DFT results

| formula | symmetry | case | functional | remark | result |
|---|---|---|---|---|---|
| gas-phase dissociative ionization e⁻ + InHMeCl → InHCl⁺ + CH3 + 2 e⁻ | - | - | B2GP-PLYP-D3(BJ)//ωB97X-D3(BJ) | not checked against measurements | minimum energy thermochemically required for the reaction at 0 K 10.01 eV |
| 4H-carborundum | - | Ni-on-Si substitution (NiSi), 4H polytype, charge 0, spin 1, on the hexagonal site of Si, about Cs symmetry, nucleus: Si with 4 C at 1.88 to 1.89 Å, 3.1 Å from the atom with the most spin, mean of 2 alike | PBEsol on HSE06 geometries | the isotropic part lacks core polarization | isotropic ²⁹Si hyperfine parameter A_iso -6.09 MHz; axial spin-dipolar term b of the ²⁹Si A-tensor (A∥ = a_iso + 2b) -0.83 MHz |
| Ta(CH3)3(ads) on nitrogen-terminated ε-TaN(10-11) | - | - | rev-vdW-DF2 | - | net adsorbate charge (Bader partitioning of the electron density) -0.17 e; work function change upon adsorption at one adsorbate per 1.12 nm² -0.34 eV; wavenumber of the stiffest harmonic adsorbate mode 2985 cm-1 |
| clean m-HfO2(-111) | - | O atom (in HO2; bonded to O, and to 2 Hf of the surface) of reacted H2O2 (split into HO2 (on Hf) and H (on O)), surface coverage 0.76 nm⁻² | r²SCAN ΔSCF on r²SCAN+rVV10 geometries | not checked against measurements; other products may be lower | initial-state part of the O 1s shift (relative to O bonded to H and O in gaseous H2O2) -0.32 eV |
| amorphous mixed oxide of indium, gallium and zinc in the atomic proportions 2:1:2 | - | Zn atom (neighbours O at 1.93, 1.98, 2.01 and 2.04 Å; nearest metal Zn at 3.02 Å; 3.02 Å from the defect) at interstitial H (charge +1; as a hydroxyl; nearest metals Ga at 2.4 Å, In at 2.4 Å, In at 2.7 Å, Zn at 2.8 Å and Zn at 3.0 Å) | r²SCAN | such values missed their lab check; a learned potential made the glass | C_Q(⁶⁷Zn) 11.7 MHz; asymmetry ηQ of the quadrupole coupling tensor 0.56 |
| polar orthorhombic (Pca21) ZrO2 with Y on 12.5% of the cation sites, Ti on 6.25% of the cation sites and compensating vacancies on 3.12% of the O sites | - | stress-free, one quasi-random Zr26Y4Ti2O62 cell, lowest unconstrained path found for polarization reversal in 32 formula units | PBEsol | not checked against measurements; the polar phase is strongly distorted | energy barrier for polarization reversal 52.0 meV per formula unit |
| SrAu3In3 | Pmmn | r2SCAN structure, axes a < b < c | HSE06 | - | ρλ along the a axis at constant λ 14.1 ×10⁻¹⁶ Ω m²; ρ₀λ product along b (constant mean free path approximation) 18.5 ×10⁻¹⁶ Ω m²; product of bulk resistivity and electron mean free path for current along c, with constant mean free path 24.6 ×10⁻¹⁶ Ω m²; ratio λ/⟨σ⟩ of mean free path to direction-averaged conductivity (constant λ) 18.1 ×10⁻¹⁶ Ω m² |
| zinc-blende gallium(III) arsenide | - | C-on-As substitution (CAs), 1×10²⁰ cm⁻³ of defects in the -1 charge state, neglecting phonon-carrier scattering | r²SCAN + T-matrix and Boltzmann transport | this method missed its lab check on dopants that give free carriers; the defect's scattering is probably a little low | reduction in lattice thermal conductivity at room temperature 29 %; Δ(1/κ) at room temperature 9.4 m K/kW |
| monoclinic ZrO2 | P21/c | Re on Zr's site, net spin 0 μB at charge -3 and 1 μB at charge -4, in a metastable form at charge -3 | HSE06 | one charge is never the lowest (negative U) | (4-/3-) thermodynamic transition level above the valence band edge 4.16 eV; (4-/3-) thermodynamic transition level below the conduction band edge 1.13 eV |
| gas-phase reaction AlMe3 + NH3 → AlMe2(NH2) + CH4 | - | - | PBE0-D3(BJ) | not checked against measurements; the barrier from the reactants' complex may be much higher | ΔH^‡ at 298 K for one step, referenced to isolated reactants 3.7 kJ mol⁻¹; entropy of activation at 298 K and 1 bar (elementary step, from separated reactants) -155 J/(mol K) |
| amorphous mixed oxide of indium, gallium and zinc in the atomic proportions 1:4:1 | - | O atom (bonded to 3 Ga; 3.43 Å from the defect) at interstitial H (charge -1; as H on metal; nearest metals Zn at 1.6 Å, Ga at 1.8 Å, Ga at 2.7 Å, Ga at 3.4 Å and Ga at 3.4 Å) | LAK on r²SCAN geometries | such values missed their lab check; a learned potential made the glass; usually not the lowest form at this charge | oxygen-17 quadrupolar coupling C_Q 6.42 MHz |
| Al(CH3CH(CH2)CH3)2(dmap) adsorbed on Al-terminated θ-CuAl2(001) | - | dmap: 1-dimethylamino-2-propoxide | detailed balance with unit sticking on r²SCAN+rVV10//rev-vdW-DF2 | the same calculation in rev-vdW-DF2 missed its lab check on binding energies | lg(k_des/s⁻¹) at T = 200 °C 1.3; lg(k_des/s⁻¹) at T = 300 °C 4.4; lg(k_des/s⁻¹) at T = 400 °C 6.5 |
| (411) twin boundary in rutile TiO2 | - | - | PBEsol | not checked against measurements; may depend on the cell's size; a lower structure may exist; the boundary is a wide layer | specific grain boundary energy 0.945 J m-2 |
| the gas-phase addition CrO2Cl2 + CH3OH → CrO(CH3O)(OH)Cl2 | - | - | ωB97X-D3(BJ) | - | reaction entropy change ΔS at 298 K and a pressure of 1 bar -161.7 J/(mol K); zero-point vibrational energy contribution to the heat of reaction 4.2 kJ mol⁻¹ |
| elementary step Co(PF3)2* + * → Co(PF3)* + PF3* on Si-terminated CoSi2(111) | - | - | rev-vdW-DF2 | - | dTS(Co-P), breaking bond 2.65 Å; absolute value of the transition-state imaginary frequency, frozen slab 83 cm-1; net atomic Bader charges summed over the adsorbate in the transition state -0.54 e; zero-point vibrational energy correction to the forward reaction barrier -0.03 eV |
| gas-phase ion-pair formation e⁻ + CoCp → Co⁺ + Cp⁻ + e⁻ | - | - | CCSD(T)//ωB97X-D3(BJ) | not checked against measurements | minimum energy thermochemically required for the reaction at 0 K 9.06 eV |
| face-centered cubic iridium | - | Nb–vacancy pair (NbIr–VIr), ground-state configuration along the migration path | r²SCAN | a rival form or path lies close; the same calculation in PBEsol missed its lab check | lowest eigenvalue of the elastic dipole tensor (positive for lattice expansion) -8.8 eV; P2, elastic dipole tensor eigenvalue with P1 ≤ P2 ≤ P3 (positive for expansion) -4.8 eV; elastic dipole tensor, max. principal value (> 0 for expansion) -4.2 eV |
| the Σ11 (110)/(-7 -7 12)[1-10] asymmetric tilt grain boundary in bcc Mo | - | - | RPBE | the same calculation in r2SCAN missed its lab check | specific grain boundary energy 1.903 J m-2 |
| cubic gallium(III) antimonide | - | Sn-on-Sb substitution (SnSb) | HSE06 | an unsure finite-size correction; spin-orbit coupling matters here, and is left out; may be too deep; not checked against measurements | acceptor ionization energy (-/0) 0.11 eV; (-/0) thermodynamic transition level below the conduction band edge 0.77 eV |
| methyl-terminated amorphous SiO2 with residual OH (2.8 Si-CH3 and 1.4 OH per nm²), a model of SiOCH | - | reaction O-H* + AlMe3 → O-AlMe2* + CH4 (AlMe3 = trimethylaluminium), 10 Pa gas pressure, 1.45 nm² cell | transition-state theory on ωB97M-V//r²SCAN+rVV10 | not checked against measurements; one patch of a glass that a learned potential made; the slab may have a lower form | Arrhenius activation energy for desorption of the gaseous product at 250 °C 0.07 eV; 250 °C desorption rate constant of the gaseous product, as log10(k/s⁻¹) 12.7 |
| amorphous-state AlF3 | - | reaction Al(Me2amd)2* + F* → Al vacancy + AlF(Me2amd)2(g) (Me2amd = N,N'-dimethylacetamidinate) at a top Al atom (originally bonded to 5 F), surface area of 1.39 nm² per cell | r²SCAN+rVV10 | not checked against measurements; one site of one small amorphous model | ΔE_des of the etch product 4.56 eV |
| O_i in the W(110)-electrode/amorphous Al2O3/W(110)-electrode stack with 6.2 nm⁻² of excess O | - | depth in electrode 3.3 Å (from interface 1), sheet density 8.8×10¹³ cm⁻² | PBEsol | one site in one model; not checked against measurements | formation energy at the Fermi energy of the electrode, using the O2 molecule as the chemical potential reference 0.16 eV |
| alpha-aluminium oxide | - | Br-on-O substitution (BrO), spin magnetic moments of 1 and 0 μB in charge states +2 and +1, respectively, metastable in charge state +2 | HISS | one charge is never the lowest (negative U) | generalized coordinate change ΔQ, charge states +2/+1 6.09 amu^½ Å; largest atomic displacement between the +2 and +1 charge states 0.75 Å |
| pristine Si(100) in the p(2×2) buckled-dimer reconstruction after an uptake of 0.8 HCl nm⁻² | - | recoil ejection of SiCl from the surface, 1.18 nm² cell, 0 K, initial velocity along the outward normal given to the whole SiCl unit, which is anchored by 3 Si-Si bonds and whose Si sits 1.94 Å below the top atom | PBEsol on r²SCAN geometries | the same calculation in r2SCAN missed its lab check on differences between elements' cohesive energies | frozen-geometry removal energy E_rem of neutral SiCl 6.30 eV |